Calculated properties

Compound & Symmetry & Case & Theory & Remark & Result & experimental value \\
\hline
ZnO & R3m & +3% uniaxial strain along [0001] & PBEsol+D3(BJ) & - & E_strain 3.494 meV atom⁻¹; σ_uniaxial (tensile > 0) 3.991 GPa & - \\
CoAs2O6 & P-31m & - & r²SCAN & not the ground state & cell parameter a 4.787 Å; unit-cell parameter c 4.477 Å; crystallographic density D_x 5.697 g/cc; mean nearest-neighbor separation 1.865 Å & a = 4.78, c = 4.5 Å (PbSb2O6 type) \\
AlRhTi & P6₃/mmc & - & r²SCAN & - & N(E) within ~0.2 eV of E_F 0.649 states/eV per atom & - \\
Cs₂Mg₂S₄Sr & C2/m & - & r²SCAN & without LO-TO splitting & highest phonon wavenumber at q = 0 (without LO–TO splitting) 391 1/cm & - \\
Ag₄Cd & Immm & - & PET-MAD-S 1.6 (machine-learned potential) & - & formation energy -0.02 eV/atom & - \\
AsS₃Zn & C2/m & +1.5% biaxial strain in the (001) plane, other dimensions held & PET-MAD-S 1.6+D3(BJ) (machine-learned potential) & - & E_strain 4.322 meV atom⁻¹; mean in-plane stress (negative in compression) 2.167 GPa & - \\
As₃BaW & C2/m & at 1.5 GPa & PBEsol & - & N(E) within ~0.2 eV of E_F 0.400 states/eV per atom & - \\
GeSiSn₃ & R3m & - & HSE06 & - & calculated E_g 0.00 eV & - \\
RbKBr2 & Fm-3m & - & LDA & - & lowest optical-branch frequency at the BZ center (negative for an imaginary mode) 92.21 1/cm; average high-frequency dielectric constant 3.156; directionally averaged long-wavelength refractive index 1.776; refractive index difference n_e − n_o 0.000 & - \\
Al₂GaIn₃P₆ & C2/m & - & WC & - & N(E) within ~0.4 eV of E_F 0.457 states/eV per atom & - \\
Ca₂Cu & I4/mmm & - & SCAN & - & atomic volume 28.4 Å³ per atom & - \\
AuTa₂ & I4/mcm & - & r2SCAN+SOC & - & N(E) within ~0.2 eV of E_F 0.692 states/eV per atom & - \\